{"compound": "SiO2(0001) (α-quartz, bare, siloxane termination)", "system": "reaction NH3 → NH2* + H* (dissociative adsorption), 1.44 nm² cell", "method": "HSE06-D3(BJ)//r2SCAN+rVV10", "remark": "not checked against measurements; another bond may react more easily; may be largely strain", "reaction energy ΔE (separated reactants → product) [eV]": 1.72}
{"compound": "N2H4* dissociation to 2 NH2* on Ru(0001) pre-covered with 5.9 O atoms/nm²", "system": "1.02 nm² cell", "method": "r2SCAN+rVV10//rev-vdW-DF2", "remark": "not checked against measurements", "Δ_rE for separately adsorbed species [eV]": -1.04}
{"compound": "Ir(111), with a quarter layer of O in fcc hollows (2×2)", "system": "band of the symmetric C-H stretch of CH3 bonded to C (one mode per cell) at the reacting site after the step Ru(EtCp)2 → C14H17Ru* + H* (Ru(EtCp)2 dissociates at a C-H bond of an ethyl's CH3), 1.0 nm² cell", "method": "r2SCAN+rVV10", "remark": "such values missed their lab check in r2SCAN+rVV10; the product may have lower forms", "harmonic vibrational frequency [cm^-1]": 3013, "Morse-corrected vibrational frequency [cm^-1]": 2883, "ω_harm (D in place of H) [cm^-1]": 2165}
{"compound": "amorphous In-Ga-Zn oxide (In:Ga:Zn = 2:1:3)", "system": "O atom (bonded to 1 In and 3 Zn; 2.00 Å from the defect) at interstitial H (charge +1; as a hydroxyl; nearest metals In at 2.5 Å, Zn at 2.6 Å, In at 2.6 Å, Zn at 2.7 Å and Zn at 2.8 Å)", "method": "HSE06 on r2SCAN geometries", "remark": "such values missed their lab check; a learned potential made the glass", "NQCC C_Q for ¹⁷O [MHz]": 2.59}
{"compound": "the gas-phase ion-pair formation e⁻ + CoCp(C2Me2)(CO) → Co(C2Me2)(CO)⁺ + Cp⁻ + e⁻", "system": "C2Me2: 2-butyne", "method": "B2GP-PLYP-D3(BJ)//ωB97X-D3(BJ)", "remark": "not checked against measurements", "thermodynamic threshold (T = 0 K) [eV]": 8.33}
{"compound": "InAlP2", "space_group": "P-4m2, tetragonal", "system": "substitutional Rh impurity at the In site, in the growth that favours it most, with chemical potentials relative to the elements of -1.3 eV for Rh and -0.3 eV for In", "method": "r2SCAN with HSE06 band edges", "remark": "an unsure finite-size correction; not checked against measurements", "E_form at the VBM (q = -3) [eV]": 8.53}
{"compound": "amorphous mixed oxide of indium, gallium and zinc in the atomic proportions 10:1:1", "system": "O atom (bonded to 3 In and 1 Zn; 3.26 Å from the defect) at an O vacancy holding one H (charge -1; as H on metal; the missing O was bonded to 2 In and 1 Ga; nearest metals In at 1.6 Å, In at 2.1 Å, Ga at 2.4 Å, Zn at 3.6 Å and In at 3.9 Å)", "method": "HSE06 on r2SCAN geometries", "remark": "such values missed their lab check; a learned potential made the glass; it may ionize in a larger cell; metals trap two of the electrons, and in HSE06 such forms are almost never as stable as charge +1", "NQCC C_Q for ¹⁷O [MHz]": 2.13}
{"compound": "amorphous mixed oxide of indium, gallium and zinc in the atomic proportions 4:1:1", "system": "O atom (bonded to 4 In; 3.16 Å from the defect) at an O vacancy (charge +2; the missing O was bonded to 3 In; nearest metals In at 2.3 Å, In at 2.4 Å, In at 2.8 Å, In at 3.6 Å and In at 3.6 Å)", "method": "r2SCAN", "remark": "not checked against measurements; a learned potential made the glass; includes a lasting rearrangement of the glass; without the cell's charged background, about 0.2 eV higher per unit of positive charge; with the core hole its sign may differ", "initial-state O 1s core-level binding energy shift relative to the O average in the defect-free film [eV]": -0.21, "initial-state chemical shift of the O 1s XPS binding energy from the same atom's defect-free value [eV]": 0.17}
{"compound": "Rh(EtCp) adsorbed on Rh(100)", "method": "rev-vdW-DF2", "shortest adsorbate-surface Rh-Rh bond length [Å]": 2.58, "longest C–C bond in the adsorbed species [Å]": 1.52, "longest intra-adsorbate Rh-C bond length [Å]": 2.23}
{"compound": "HfC", "space_group": "Fm-3m", "system": "Fe migration by the interstitial mechanism", "method": "PBEsol on r2SCAN geometries", "Fe magnetic moment at the saddle point [μB]": 0.73}
{"compound": "2H-WS2 (P63/mmc) with Se on 6.25% of the S sites (2.3×10²¹ cm⁻³)", "system": "bulk layered crystal, periodic array of neutral dopants, at the undoped r2SCAN+rVV10 lattice, no spin-orbit coupling", "method": "TASK on r2SCAN+rVV10 geometries", "remark": "not checked against measurements", "K→H conduction valley energy at fraction 0.25 relative to the conduction band edge (undoped host) [eV]": 0.022, "Δ(E_valley − E_CBM) on doping for the conduction valley at fraction 0.25 from K toward H [eV]": 0.070}
{"compound": "zircon-type HfSiO4", "system": "complex formed by a substitutional N impurity at the O site and a substitutional Ti impurity at the Hf site, charge +1", "method": "r2SCAN", "remark": "such values missed their lab check", "initial-state O 1s core-level binding energy shift relative to the pristine crystal for an atom 2.9 Å from the defect center [eV]": 0.57, "initial-state O 1s core-level binding energy shift relative to the pristine crystal for an atom 3.1 Å from the defect center [eV]": 0.52, "initial-state Si 2p core-level binding energy shift relative to the pristine crystal for an atom 3.1 Å from the defect center [eV]": 0.84, "initial-state O 1s core-level binding energy shift relative to the pristine crystal for an atom 3.4 Å from the defect center [eV]": 0.23, "initial-state O 1s core-level binding energy shift relative to the pristine crystal for an atom 3.5 Å from the defect center [eV]": 0.27, "initial-state Si 2p core-level binding energy shift relative to the pristine crystal for an atom 3.8 Å from the defect center [eV]": 0.45}
{"compound": "H3PO4 + Si(SiH3)(OSiH3)3 → Si(SiH3)(OSiH3)2(OP(O)(OH)2) + SiH3(OH) in water", "system": "undissociated molecules at 1 mol/L in pure water, no explicit solvent", "method": "ωB97M-V/SMD//B3LYP-D4", "remark": "checked against only a few measurements", "free energy of reaction ΔG_r (T = 25 °C) [kJ/mol]": 13.0, "electronic reaction energy [kJ/mol]": -0.5}
{"compound": "ZnO", "system": "interstitial Pd (Pd_i) diffusion, path: the lowest for long-range travel within one plane, charge +1", "method": "PBEsol", "remark": "a rival form or path lies close; the supercell may bias an open shell's anisotropy; not checked against measurements", "dE_m/dε for in-plane biaxial strain, (001) plane (ε > 0 in tension) [meV/%]": -29, "minimum strain derivative of the migration barrier over orientations, uniaxial stress along [100] (tensile strain positive) [meV/%]": -31, "max. dE_m/dε over orientations (uniaxial stress ∥ [100], tensile ε > 0) [meV/%]": 40}
{"compound": "InSb", "system": "substitutional Li impurity at the In site", "method": "r2SCAN+rVV10 with HSE06 band edges", "remark": "a further charge may be stable; this method missed its lab check", "maximum stable charge state [e]": 0.00, "lowest stable charge state q [e]": -2}
{"compound": "gas-phase reaction In(iPr-amd)3 + H2O → In(OH)(iPr-amd)2 + HiPr-amd", "system": "iPr-amd: N,N'-diisopropylacetamidinato", "method": "ωB97M-V//PBE0-D3(BJ)", "remark": "not checked against measurements", "Gibbs free energy of reaction at 500 K and 1 bar [kJ/mol]": 6, "Gibbs free energy of reaction at 700 K and 1 bar [kJ/mol]": -13}
{"compound": "MgZnSe2", "space_group": "P-4m2, tetragonal", "system": "Au interstitial, an ordered alloy", "method": "HSE06", "remark": "a lower state may be missing; spin-orbit coupling matters here, and is left out; less sure for a partly filled d or f shell; the host's gap may be too narrow; this method missed its lab check", "transition level ε(+1/-1) measured from the VBM [eV]": 2.49, "transition level ε(+1/-1) measured down from the CBM [eV]": 0.45}
{"compound": "H interstitial in an amorphous Ga-Zn mixed oxide (Ga:Zn = 1:1 by moles of metal)", "system": "162-atom sample no. 7, Fermi level at the conduction band minimum, against ½H2", "method": "HSE06", "remark": "a learned potential made the glass; the activation energy is too high, to judge by measurements", "E_f + E_m (lowest formation energy, long-range migration barrier), q = +1 [eV]": 0.82}
{"compound": "amorphous mixed oxide of indium, gallium and zinc in the atomic proportions 1:3:2", "system": "O atom (of a hydroxyl; neighbours Zn at 2.08 Å (which has 4 O), Zn at 2.08 Å (4 O), In at 2.17 Å (6 O); H at 0.987 Å; 0.99 Å from the defect) at interstitial H (charge +1; as a hydroxyl; nearest metals Zn at 2.5 Å, Zn at 2.5 Å, In at 2.6 Å, In at 2.7 Å and In at 2.8 Å)", "method": "HSE06 ΔSCF on r2SCAN geometries", "remark": "a learned potential made the glass; without the cell's charged background, about 0.2 eV higher per unit of positive charge", "O 1s core-level shift (CLS) from the mean O binding energy in the pristine film [eV]": 1.68}
{"compound": "amorphous mixed oxide of indium, gallium and zinc in the atomic proportions 2:2:1", "system": "random O atom, defect-free", "method": "r2SCAN with half a core hole", "remark": "such values missed their lab check; a learned potential made the glass", "E_centroid (O K-edge XAS, 528–548 eV, 1 eV broadening, calibrated to expt. ZnO peak, avg. of the 4 sites bonded to 3 In + 1 Ga) [eV]": 538.54, "E_centroid (O K-edge XAS, 528–548 eV, 1 eV broadening, calibrated to expt. ZnO peak, avg. of the 6 sites bonded to 3 In + 1 Zn) [eV]": 538.56, "E_centroid (O K-edge XAS, 528–548 eV, 1 eV broadening, calibrated to expt. ZnO peak, avg. of the 13 sites bonded to 1 In + 2 Ga) [eV]": 539.01, "3-site mean of the normalised first moment M_1/M_0 of the O K-edge XAS for absorbers bonded to 1 In, 2 Ga and 1 Zn (528–548 eV integration window, 1 eV broadening, calibrated against the measured ZnO peak) [eV]": 539.07, "8-site mean of the normalised first moment M_1/M_0 of the O K-edge XAS for absorbers bonded to 1 In, 1 Ga and 1 Zn (528–548 eV integration window, 1 eV broadening, calibrated against the measured ZnO peak) [eV]": 538.80, "3-site mean of the normalised first moment M_1/M_0 of the O K-edge XAS for absorbers bonded to 1 In, 1 Ga and 2 Zn (528–548 eV integration window, 1 eV broadening, calibrated against the measured ZnO peak) [eV]": 538.64}
{"compound": "bare GaAs(110)", "system": "etch step *AsH + HCl(g) → Cl (on 1 Ga) + *AsH-H (HCl splitting its H-Cl bond; once the site has reacted with 1 HCl), 1.35 nm² cell", "method": "r2SCAN+rVV10", "remark": "charges from the smooth valence density", "partial charge (Bader) on the reacting gallium at the transition state [e]": 0.85, "partial charge (Bader) on the reacting arsenic at the transition state [e]": -0.23, "partial charge (Bader) on the reacting chlorine at the transition state [e]": -0.49, "partial charge (Bader) on the reacting hydrogen at the transition state [e]": 0.15}
{"compound": "Si28B6P4O75 model of BPSG with three B and two P for every 14 Si", "system": "reaction P-O + H2S → P-SH + H-O of one molecule with one P-O bond, at one 1.57 Å bond picked for a low transition state and for a low product, with the attacked P bonded to 4 O, and the leaving O to 1 P and 1 Si at an angle of 151° to the bond", "method": "r2SCAN+rVV10", "remark": "not checked against measurements; the glass is a bond-switching model", "encounter complex energy relative to the infinitely separated molecule and glass [eV]": -0.33}
{"compound": "bare GaN(10-10)", "system": "C atom (bonded to 3 H and N; one of 2 alike) of intact adsorbed HNMe2, coverage 1.01 per nm²", "method": "r2SCAN+rVV10", "bond length d(C-H) [Å]": 1.09, "bond length d(C-N) [Å]": 1.47, "vertical offset Δz from the highest non-H atom of the pre-adsorption surface [Å]": 2.5}
{"compound": "the second transition state in the aqueous cleavage of the Al-As bond of AlCl2(H2O)-AsH2 (a cluster model of AlAs) by H3PO4", "system": "3 further explicit waters, etchant at 1 mol/L, a path on which the metal first binds the new group; at this point: Al-O forms", "method": "B3LYP-D4/C-PCM", "distance between the central Al and the leaving As [Å]": 2.630, "abs(ν_imag) [cm^-1]": 68, "forming Al–O bond distance [Å]": 2.841, "∠(forming bond, bond to LG) [°]": 82}
{"compound": "diamond cubic Si", "space_group": "Fd-3m", "system": "Se on Si's site next to Te on Si's site, charge 0, atom: Te with 3 Si at 2.57 Å and 1 Se at 3.26 Å, part of the defect", "method": "HSE06 ΔSCF on r2SCAN geometries", "remark": "such values missed their lab check, which had only other elements; one k-point can split like atoms by about 0.3 eV", "Te 3d XPS chemical shift vs. Te on the Si site (q = +2) [eV]": -1.68}
{"compound": "gaseous Rh(OH)", "system": "name: hydroxorhodium", "method": "binary-encounter-Bethe (BEB) theory on G0W0 levels//ωB97X-D3(BJ)", "remark": "not checked against measurements", "70 eV total electron ionisation (EI) cross-section [Å²]": 9.89, "100 eV total electron ionisation (EI) cross-section [Å²]": 9.73, "200 eV total electron ionisation (EI) cross-section [Å²]": 8.01, "500 eV total electron ionisation (EI) cross-section [Å²]": 4.88, "1000 eV total electron ionisation (EI) cross-section [Å²]": 3.00}
{"compound": "tetragonal GeO2", "system": "substitutional Ir impurity at the Ge site, charge 0, spin 1/2, about D2h symmetry", "method": "HSE06", "total spin population on the Ge atoms [electrons]": -0.01, "total spin population on the Ir atoms [electrons]": 0.69, "total spin population on the O atoms [electrons]": 0.31}
{"compound": "a bilayer of GaSe-type In2SSe (S-In-In-Se from the bottom) on InSe in AbbA CbbC stacking", "system": "sites lettered from the bottom, anions in capitals, strained to a common lattice", "method": "r2SCAN+rVV10", "remark": "not checked against measurements", "valence band edge vs. the vacuum level above the top surface (at 0.15 of the way along Γ→K) [eV]": -5.917, "share of the VBM partial charge density in layer 1 from the bottom [%]": 58, "share of the VBM partial charge density in layer 2 from the bottom [%]": 42, "energy of the conduction band bottom at the zone centre with the top-side vacuum level set to zero [eV]": -4.401, "layer-resolved CBM weight (layer 1, numbered bottom to top) [%]": 23, "layer-resolved CBM weight (layer 2, numbered bottom to top) [%]": 77}
{"compound": "SiH3(NiPr2) on the clean Ti-terminated TiN(111) surface", "system": "coverage 1.08 per nm², intact", "method": "vdW-DF2", "remark": "at best metastable, as a reacted form is lower in r2SCAN+rVV10", "shortest bond from adsorbate Si to surface Ti [Å]": 2.58}
{"compound": "gaseous Te(iPr)", "system": "name: isopropyltellurium", "method": "binary-encounter-Bethe (BEB) theory on G0W0 levels//ωB97X-D3(BJ)", "remark": "not checked against measurements; a structure keeps a stray imaginary mode", "peak position of the electron-impact ionization cross section [eV]": 62}
{"compound": "bare Ta(110) surface", "system": "C atom (in C10H8Mg; bonded to 2 C and Mg, and to 3 Ta of the surface; one of 2 alike) of reacted MgCp2 (split into C10H8Mg (on Ta) and 2 × H (on Ta)), coverage 0.81 per nm²", "method": "RPBE ΔSCF on r2SCAN+rVV10 geometries", "remark": "not checked against measurements; other products may be lower", "core-level C 1s binding-energy shift (relative to C bonded to H, 2 C and Mg in gaseous MgCp2, after adding the adsorbate-free surface's work function) [eV]": -1.50}
{"compound": "InP", "system": "substitutional C impurity at the In site, charge -1, C relaxed off the site, no free-carrier scattering, 1e20 defects/cm³", "method": "r2SCAN + T-matrix and Boltzmann transport", "remark": "this method missed its lab check on dopants that give free carriers; the defect's scattering is probably a little low; rough, as its electronic state depends on the k-points", "phonon thermal conductivity at room temperature with defect-induced force-constant changes but no mass difference [W/m·K]": 19.8}